First-principles data

1. Cu6SiGe [Pmm2, No. 25], -1% uniaxial strain along [100]: r²SCAN volume 12 Å³ per atom